Calculated properties

1. underdense amorphous InGaZnO$_4$ of density 5.24 g/cm³, O atom (bonded to 1 In, 1 Ga and 2 Zn at 1.85 to 2.51 Å), pristine structure from quench run 6: HSE06 on r2SCAN geometries (remark: such values missed their lab check; a learned potential made the glass) ¹⁷O QCC (C_Q) 1.58 MHz